Computed values

Calculations on tricarbonyl(trimethylenemethane)ruthenium adsorbed on a full inhibitor layer of 3-hexyne (bound by hexyne + H* → C6H11*; 2.7 per nm²) on amorphous MoO3 surface bearing 4.1 OH groups per square nanometer, a model of the native oxide on Mo metal (1.46 nm² cell, gas at 10 Pa) with transition-state theory on optB88-vdW//r²SCAN+rVV10 (remark: not checked against measurements; one patch of a glass that a learned potential made; with estimated vibrations) yield a common logarithm of the fraction of sites occupied by the intact molecule at equilibrium at 250 °C, disregarding reactions of -7.7.
Calculations on the elementary step cyclo[CH(SiI3)CHCHCHCH]* → c-C5H5* + SiI3* on the silicon-terminated tetragonal MoSi2(112) surface with RPBE//rev-vdW-DF2 (remark: not checked against measurements; the surface itself rearranges) yield a reaction energy at infinite separation of the adsorbed species of -0.34 eV.
With HSE06 ΔSCF on r²SCAN+rVV10 geometries, we obtain for an O atom (in a molecule with no bond to the surface; bonded to H and C; accepting an H bond from O, donating an H bond to O) of intact adsorbed acetylacetone (enol) on hydroxylated α-Al2O3(0001) (15.3 bridging OH/nm²) (coverage 0.73 per nm²) (remark: not checked against measurements) a core-level O 1s binding-energy shift (relative to O bonded to H and C in gaseous Hacac) of -0.69 eV.
Calculations on a free-standing (001) slab of nonpolar orthorhombic (Pbcn) ZrO2 with 6 cation layers (indexed on a 5.0 × 5.6 × 5.2 Å cell, bare) with HSE06 on r²SCAN+rVV10 geometries (remark: not checked against measurements; the Pbcn crystal isn't quite a minimum; the film left that phase as it relaxed, and what it became depends on the search; the k-mesh can miss a band edge) yield an average ionization potential of the two surfaces of 8.41 eV, a mean electron affinity of the two faces of 3.39 eV and a theoretical band gap Eg (counting any surface states) of 5.0 eV.